Simulation summary

[MACE-MPA-0 (machine-learned potential)] Ge₂Ta₂O₇ (Fd3̄m, No. 227): energy of formation = -2.28 eV per atom
[MACE-MPA-0 (machine-learned potential)] ScInN2 (Cm): energy of formation = -0.82 eV per atom